DFT results

- LaBaNO (Pca2₁), neutral N interstitial, 32-atom cell, from the pure elements: hybrid DFT (HSE06) ΔE_f 0.60 eV
- InAgAuY (F4̄3m): DFT (LDA) (remark: doubtful: it includes the strain energy of another functional's geometry) formation energy -0.59 eV per atom